According to r2SCAN, NaSbSe2 in C2/c has an average volume per atom of 27.4 Å³/atom.
At the a learned potential, on a structure that the potential relaxed and DFT didn't level, TlPdSb2O8 in Immm, no. 71 shows a MLIP-relaxed volume (no DFT relaxation) of 12.18 Å³/atom, a MLIP formation energy (MLIP-relaxed structure, no DFT relaxation) of -1.155 eV per atom and a MLIP energy above competing phases (MLIP-relaxed structure, no DFT relaxation) of 50 meV per atom.
According to r2SCAN, CaSiN2 in Pbca, no. 61 has a density of 3.33 g/cm³, an energy relative to competing phases of -51 meV per atom and a cohesive energy of 5.51 eV per atom.
At the r2SCAN level, KCr2SbO6 in Cmcm shows a net spin moment of 0.00 Bohr magnetons per atom.